Computed values

r2SCAN run on a Ga vacancy near the interface of SiO2 on the polar faces of Al0.25Ga0.75N, 3.2 Å into the Al0.25Ga0.75N from interface 1, the metal face, (0001), of Al0.25Ga0.75N against SiO2, at a site bonded to 4 N (remark: one site in one model; a broken-symmetry spin state; the same calculation in HSE06 missed its lab check) finished: transition level above valence band of Al0.25Ga0.75N (+1/0) = 0.31 eV